Mo(CH3)I3(ads) → MoI3(ads) + CH3(ads) on Mo(110) by rev-vdW-DF2 (remark: DFT didn't follow the whole path; the saddle is mainly another motion than the bond's breaking; further bonds break past the saddle) -> stretched Mo-C bond length in the TS geometry (bond breaking) 2.48 Å, imaginary frequency of the transition state (magnitude, rigid slab) 52 cm⁻¹, Q_ads^TS (Bader, net) -1.33 e, ZPE correction to the forward barrier -0.01 eV